Simulation summary

Y3Sc2Al3O12 (space group Ia-3d) by r2SCAN => energy of formation -3.71 eV per atom
Sc2Ti2O7 (space group C2/m) by HSE06 => energy of formation -3.46 eV per atom
SnGe5Si4 (space group I-4) by HSE06 => energy of formation 0.04 eV per atom
Fe2MnGa (space group Fm-3m) by OFR2 => energy of formation -0.07 eV per atom
Np3O8 (space group Pm) by r2SCAN => energy of formation -3.13 eV per atom
W2N3 (space group P63/mmc) by rev-vdW-DF2 => energy of formation -0.24 eV per atom
Te5S (space group C2) by HSE06 => energy of formation 0.03 eV per atom
Pa3Ir3Sb4 (space group I-43d) by r2SCAN => energy of formation -0.90 eV per atom
HfZrRuTe (space group P4/nmm) by r2SCAN => energy of formation -0.28 eV per atom
LuZn3Hf3F21 (space group Cmc21) by PBE0 => energy of formation -3.54 eV per atom
CsGe8H (space group P21/m) by r2SCAN => energy of formation -0.05 eV per atom
K4Cu3O2(BO3) (space group P21/m) by r2SCAN+U => energy of formation -1.53 eV per atom
As2Se3 (space group R-3) by r2SCAN+rVV10 => energy of formation -0.05 eV per atom [lab value: As2Se3 (rhomb): formation enthalpy = -102.5 kJ/mol (298 K)]
spinel MnRh2O4 by r2SCAN+U => energy of formation -1.33 eV per atom
Ag3Sc2V3O12 (space group Ia-3d) by r2SCAN => energy of formation -2.37 eV per atom
ZnWN2 (space group P3m1) by HSE06 => energy of formation -0.32 eV per atom
MnAu7 (space group Fm-3m) by r2SCAN => energy of formation -0.08 eV per atom
CaLu4Hf3N8 (space group R-3m) by r2SCAN => energy of formation -1.97 eV per atom
Li2BeSiS4 (space group P-42c) by r2SCAN => energy of formation -1.19 eV per atom
Li2CrF4 (space group C2/m) by r2SCAN+U => energy of formation -2.95 eV per atom
TiNiPd2 (space group P4/mmm) by r2SCAN => energy of formation -0.54 eV per atom
InGe2Te (space group P-3m1) by r2SCAN+rVV10 => energy of formation -0.18 eV per atom
ScHf3N4 (space group R-3m) by r2SCAN => energy of formation -2.01 eV per atom
ZrNbCN (space group P4/mmm) by r2SCAN => energy of formation -1.28 eV per atom